DFT results

Pnma HfSi(001) on P-3m1 CaCd2As2(0001) | r²SCAN+rVV10 with HSE06 band edges (remark: this method failed a lab check: a barrier's change between two metals on one substrate) | electron injection barrier 0.47 eV | hole injection barrier 0.44 eV